First-principles data

Compound, Space group, Case, Method, Remark, Result
ZrS₂O₈, #12, -, r2SCAN+rVV10, -, hole mass (harmonic mean over directions) 4.500 m_e; median energy of the optical transitions 11.11 eV
Ge₂H₁₂B₂N₂, #14, at 4 GPa, r2SCAN+rVV10, -, hole mass (harmonic mean over directions) 1.366 m_e
CaMgMo₂N₆, #1, +2% biaxial strain in the (010) plane, SCAN, -, hole mass (harmonic mean over directions) 1.023 m_e
PbBi2O4, C2/m, -, r2SCAN+rVV10, doubtful: it relaxed to a cell whose proportions differ from the given one's by over 8%, hole mass (harmonic mean over directions) 0.592 m_e